{"formula": "Σ75 (3 -4 0)/(2 -11 10) asymmetric GB (52.2°) of CsCl-type IrAl with Ir occupying Al sites", "case": "antisites at 5.95 at./nm² in the lowest-energy distribution found", "xc": "r2SCAN + Landauer transport", "remark": "this method missed its lab check on pure metals' clean boundaries; includes any change in the boundary's own structure; may not be converged", "specific resistance added to the clean boundary's [fΩ m²]": -0.52}
{"formula": "reaction Al(acac)(CH3)2* → Al(CH3)2* + acac* on Al-terminated RuAl(100)", "case": "acac: acetylacetonate", "xc": "RPBE//rev-vdW-DF2", "remark": "DFT didn't follow the whole path", "activation barrier from the adsorbed reactant [eV]": 1.64, "energy of the transition state relative to the gas-phase reactant [eV]": 0.81}
{"formula": "β-trisilicon tetranitride", "case": "Ta_Si, spin state with total moment 0 μB for defect charge -1 and 1 μB for defect charge -2", "xc": "DD-r2SCAN", "remark": "the spin is unsure", "transition level above valence band (-1/-2) [eV]": 5.70, "transition level below conduction band (-1/-2) [eV]": 1.25}
{"formula": "silanol-terminated SiO2 (α-cristobalite, (101) face) with 4.9 single ≡Si–OH sites per nm²", "case": "Hf atom (bonded to 4 I, and to O of the surface) of intact adsorbed HfI4, adsorbate coverage of 0.61 per nm²", "xc": "r2SCAN+rVV10", "shortest bond length Hf-I [Å]": 2.68, "longest bond length Hf-I [Å]": 2.78, "bond length Hf-O (to the surface) [Å]": 2.28, "height above the adsorbate-free surface's top heavy atom [Å]": 2.2}
{"formula": "4H-carborundum", "sg": "P6_3mc", "case": "Cu_Si, 4H polytype, charge 0, spin 3/2, on the hexagonal site of Si, about C3v symmetry, nucleus: C with 4 Si at 1.88 to 1.90 Å, 4.77 Å from the atom with the most spin, mean of 3 alike", "xc": "r2SCAN on HSE06 geometries", "net spin on the atom (in its Voronoi cell) [electrons]": 0.030}
{"formula": "organosilicate glass (SiCOH) with CH2 as a quarter of its bridges (modelled as Si32C16O48H32)", "case": "reaction Si-O + H2 → Si-H + H-O of one molecule with one Si-O bond, mean over 3 typical bonds", "xc": "PBE0-D3(BJ) on r2SCAN+rVV10 geometries", "remark": "barely checked against measurements; the glass is a bond-switching model; probably about 0.2 eV too low, to judge by coupled cluster on molecules", "transition-state energy (relative to the free gas and the empty glass) [eV]": 2.76, "activation barrier (from the molecule's lowest state beside the bond) [eV]": 2.86}
{"formula": "titanium disilicide", "sg": "Fddd", "case": "Ti–Si vacancy pair, a < b < c", "xc": "r²SCAN", "remark": "this method missed its lab check on diffusion in compounds", "effective formation energy (stoichiometric crystal at 300 °C) [eV]": 4.53}
{"formula": "bare (110) face of tungsten", "case": "reaction CF3C2H4SH → C3H4F3S* + H* (by S-H scission), 1.13 nm² surface unit cell", "xc": "r2SCAN+rVV10", "remark": "not checked against measurements", "reaction energy (from the separated reactants to the adsorbed products) [eV]": -3.56}
{"formula": "c-elemental silicon", "case": "Mo_i, zero net charge", "xc": "PBEsol (partly with r2SCAN force constants) + T-matrix and Boltzmann transport", "remark": "the same calculation in r2SCAN missed its lab check; rough, as it's largely extrapolated to long waves; from a small supercell, whose images affect the defect strongly", "lattice thermal conductivity at 300 K (1e21 defects/cm³) [W/(m K)]": 21.1}
{"formula": "BBr adsorbed on Mo(321)", "xc": "rev-vdW-DF2", "remark": "some starts fell apart, so it may be short-lived", "net Bader charge on the adsorbate [e]": -0.85, "work function change on adsorption (one adsorbate per 1.11 nm²) [eV]": -0.01, "highest harmonic wavenumber of the adsorbate [cm-1]": 556}
{"formula": "amorphous phase of InGaZnO4 (270 K/ps quench)", "case": "O atom (bonded to 1 In, 1 Ga and 1 Zn; 3.15 Å from the defect) at an O vacancy (charge 0; the missing O was bonded to 2 In and 2 Zn; nearest metals In at 1.4 Å, Zn at 2.0 Å, Zn at 2.0 Å, Zn at 3.3 Å and Ga at 3.3 Å)", "xc": "LAK on r2SCAN geometries", "remark": "such values missed their lab check; a learned potential made the glass; the structure isn't a minimum in HSE06; includes a lasting rearrangement of the glass", "quadrupole coupling C_Q of ¹⁷O [MHz]": 4.65}
{"formula": "reaction Mo(C6H6)2* → Mo(cyclo[CCHCHCHCHCH])(C6H6)* + H* on Si-terminated tetragonal MoSi2(112) precovered with 15.7 Si per nm²", "case": "1.65 nm² surface supercell", "xc": "optB88-vdW//rev-vdW-DF2", "remark": "the same calculation in rev-vdW-DF2 missed its lab check on clean surfaces' barriers; the surface itself rearranges; the layer rearranges into a lower form than its reference; the search may have missed a lower arrangement of the layer; the layer is metastable; the barrier may be too low, as DFT didn't follow the whole path; no saddle, as the path falls straight to the products; the top lies below the separated reactants or products", "energy of the proposed path's top above the adsorbed reactant [eV]": -0.41, "energy of the proposed path's top relative to the gas-phase reactant [eV]": -1.68}
{"formula": "m-HfO2 (011) slab in vacuum (P21/c, 8 cation layers)", "case": "1 O replaced by NH on each surface per 37 Å² cell", "xc": "r2SCAN+rVV10", "remark": "not checked against measurements", "surface stress along the cell's 5.09 Å edge (positive if tensile) [N/m]": -1.06, "surface stress perpendicular to the cell's 5.09 Å edge (positive if tensile) [N/m]": 2.51, "magnitude of the shear surface stress along the cell's 5.09 Å edge [N/m]": 0.84}
{"formula": "Cu2O(100) with 5.6 bridging OH per nm² (a model of copper's native oxide)", "case": "reaction C4H12NOSi* + H2O → C4H13NOSi + OH* at a full inhibitor layer of bis(dimethylamino)dimethylsilane (bound by SiMe2(NMe2)2 + H* → SiC4H12N* + C2H7N; 1.4 per nm²), 1.43 nm² cell", "xc": "rev-vdW-DF2//r2SCAN+rVV10", "remark": "r2SCAN+rVV10 missed its lab check on layers' densities and losses; the saddle may be that of another motion", "activation barrier (from the adsorbed state) [eV]": 1.41, "transition-state energy (relative to the separated reactants) [eV]": 0.86}
{"formula": "amorphous AlOF model", "case": "reaction Al(HCOO)* + F* + HCOOH(g) → Al(HCOO)2* + HF(g) at a top Al atom (originally bonded to 4 F and 2 O), rebuilt surface, 1.39 nm² simulation cell", "xc": "HSE06-D3(BJ)//r2SCAN+rVV10", "remark": "not checked against measurements; a state may be metastable; one site of one small amorphous model", "reaction energy of the ligand's uptake [eV]": 0.00}
{"formula": "osmium–platinum neutral-atom pair in isolation", "case": "most stable electronic state found, E = 0 for the dissociated atoms", "xc": "scalar-relativistic Hartree-Fock", "remark": "not checked against measurements", "interaction energy (1 Å apart) [eV]": 313.2}
{"formula": "t-Hf0.5Zr0.5O2 (112) slab in vacuum (P42/nmc, 8 cation layers)", "case": "Miller indices referred to a 3.6 × 3.6 × 5.2 Å cell, alternating Hf and Zr planes, 3 O each replaced by 2 F per surface per 37 Å² cell", "xc": "r2SCAN+rVV10", "remark": "not checked against measurements; the film left that phase as it relaxed, and what it became depends on the search", "change from the bulk in the spacing between cation layers 1 and 2 (counted from the surface, mean of both faces) [%]": -5.0, "change from the bulk in the spacing between cation layers 2 and 3 (counted from the surface, mean of both faces) [%]": 10.2, "change from the bulk in the spacing between cation layers 3 and 4 (counted from the surface, mean of both faces) [%]": -2.6, "change from the bulk in the spacing between cation layers 4 and 5 (counted from the surface, mean of both faces) [%]": 5.9}
{"formula": "Y-Ta co-doped m-Hf0.5Zr0.5O2 (P21/c), 6.25 cat% Y and 6.25 cat% Ta", "case": "coherent with the (001) plane of the polar phase at 0% biaxial strain, in its own most stable orientation, one SQS supercell (Hf14Zr14Y2Ta2O64)", "xc": "r2SCAN+rVV10", "remark": "not checked against measurements", "shortest edge of the pseudocubic cell [Å]": 5.050, "middle edge of the pseudocubic cell [Å]": 5.255, "longest edge of the pseudocubic cell [Å]": 5.264}
{"formula": "alpha-Al2O3", "sg": "R-3c", "case": "Pt on Al's site, charge -3, atom: Pt with 3 O at 1.96 to 2.37 Å and 1 Al at 2.42 Å, part of the defect", "xc": "HSE06 ΔSCF on r2SCAN geometries", "remark": "such values missed their lab check, which had only other elements", "core-level Pt 4f binding-energy shift (relative to Pt on Al's site at charge +1) [eV]": -8.58}
{"formula": "bare Ru(0001)", "case": "reaction [C6H15O3Si]* + Hf(OtBu)4 → OtBu* + [C6H15O3Si]Hf(OtBu)3* (Hf(OtBu)4 = tetrakis(tert-butoxo)hafnium) at a full inhibitor layer of trimethoxy(propyl)silane (bound by Si(nPr)(OMe)3 → SiC6H15O3* + ½ H2; 1.9 per nm²), 1.57 nm² cell", "xc": "rev-vdW-DF2//r2SCAN+rVV10", "remark": "not checked against measurements; a structure isn't fully relaxed; from a constrained structure, not a true saddle", "transition-state energy (relative to the separated reactants) [eV]": 2.36, "activation barrier (from the adsorbed state) [eV]": 3.18}
{"formula": "a free-standing (110) film of 8 cation layers cut from polar orthorhombic (Pca21) ZrO2", "case": "polar axis c, with 1 NH3 taken up on each face per 37 Å² cell", "xc": "r2SCAN+rVV10", "remark": "not checked against measurements", "mean bond length of NH2 bound to 2 cations (at the surface) [Å]": 2.34, "mean Bader charge of NH2 bound to 2 cations (at the surface) [e]": -0.63, "mean bond length of O bound to 3 cations (at the surface) [Å]": 2.12, "mean Bader charge of O bound to 3 cations (at the surface) [e]": -1.31, "mean bond length of OH bound to 1 cation (at the surface) [Å]": 1.96, "mean Bader charge of OH bound to 1 cation (at the surface) [e]": -0.67}
{"formula": "amorphous mixed oxide of indium, gallium and zinc in the atomic proportions 2:2:1", "case": "O atom (bonded to 1 In, 2 Ga and 1 Zn at 1.90 to 2.13 Å), no defects, quench #8", "xc": "LAK on r2SCAN geometries", "remark": "such values missed their lab check; a learned potential made the glass", "quadrupole coupling C_Q of ¹⁷O [MHz]": 2.09}
{"formula": "the gas-phase dissociative ionization e⁻ + V(NEtMe)3 → V(NEtMe)2⁺ + NEtMe + 2 e⁻", "xc": "ωB97M-V//ωB97X-D3(BJ)", "remark": "not checked against measurements", "thermochemical threshold energy at 0 K [eV]": 8.77}
{"formula": "interstitial Li in amorphous SiOCN containing 11% H", "case": "in charge state +1, mean value across supercells", "xc": "PBEsol on r2SCAN geometries", "remark": "not checked against measurements; the glass is a bond-switching model", "barrier to migrate 10 Å from its lowest site [eV]": 0.84}
{"formula": "initially clean Cu(100) after adsorption of 3.9 Cl atoms per nm²", "case": "removal of one surface atom as CuCl2(g), surface unit cell of 1.01 nm²", "xc": "RPBE//r2SCAN+rVV10", "remark": "not checked against measurements; an upper bound", "removal energy (at the easiest site found, with any ligands taken from the surface) [eV]": 3.01}
{"formula": "SiGe", "sg": "F-43m", "case": "recoiling Si atom, bonded to 4 Ge, 144-atom cell at 0 K, kicked along [0.27 -0.77 1], 48° from pointing at a bonded neighbour, on a line that passes 1.0 Å from the Si atom 3.8 Å ahead", "xc": "r2SCAN molecular dynamics", "remark": "not checked against measurements", "threshold displacement energy (for any lasting damage) [eV]": 11.4, "threshold displacement energy (for a Frenkel pair, not necessarily of the struck atom) [eV]": 11.4}
{"formula": "amorphous mixed oxide of indium, gallium and zinc in the atomic proportions 2:1:3", "case": "In atom (bonded to 6 O at 2.12 to 2.51 Å), no defects, quench #2", "xc": "LAK on r2SCAN geometries", "remark": "such values missed their lab check, which had only other elements; a learned potential made the glass", "quadrupole coupling C_Q of ¹¹⁵In [MHz]": 210}
{"formula": "(Zn, Ti) co-doped layered hexagonal AlN with 16.7% Zn and 16.7% Ti on the cation sites, layers held flat", "case": "cell and ions relaxed to zero stress, single Al32Zn8Ti8N48 SQS cell", "xc": "r2SCAN+rVV10", "effective coordination number of N": 4.5, "mean bond length of N [Å]": 1.969}
{"formula": "reaction Ti(N(CH3)2)3(Cp)* → Ti(N(CH3)2)2(Cp)* + N(CH3)2* on Al-terminated γ-TiAl(110)", "xc": "RPBE//rev-vdW-DF2", "remark": "this method puts whole depositions too far uphill", "reaction energy (each species adsorbed separately) [eV]": -1.05}
{"formula": "gaseous SiF3(OiPr)", "case": "name: trifluoro(isopropoxy)silane", "xc": "ωB97M-V without VV10//ωB97X-D3(BJ)", "remark": "not checked against measurements", "mean static electronic polarizability [Å³]": 9.42}
{"formula": "gas-phase dissociation MgH(iPr) → Mg(iPr) + H", "xc": "ωB97M-V//ωB97X-D3(BJ)", "remark": "not checked against measurements", "bond dissociation energy at 0 K [eV]": 2.96}
{"formula": "rutile tin(IV) oxide", "case": "Mg_Sn, charge -2, atom: O with 2 Sn at 1.99 to 2.01 Å and 1 Mg at 2.09 Å, 2.1 Å from the defect", "xc": "r²SCAN", "Bader charge of O (ground state) [e]": -1.33, "change in the Bader charge of O (from the perfect crystal) [e]": -0.04}